| crystal | case | method | remark | O 1s binding energy shift without final-state effects, relative to the O average in the defect-free film [eV] | initial-state O 1s core-level shift (CLS) from the same atom's binding energy in the pristine structure [eV] |
|---|---|---|---|---|---|
| amorphous phase of InGaZnO4 (3 K/ps quench) | O atom (bonded to 2 In and 1 Zn; 2.99 Å from the defect) at an O vacancy holding one H (charge +1; as H on metal; the missing O was bonded to 1 In, 1 Ga and 2 Zn; nearest metals Ga at 1.9 Å, Zn at 2.1 Å, Zn at 2.5 Å, In at 2.6 Å and Ga at 3.5 Å) | DFT (r2SCAN) | not checked against measurements; a learned potential made the glass; without the cell's charged background, about 0.2 eV higher per unit of positive charge; with the core hole its sign may differ | -0.35 | 0.09 |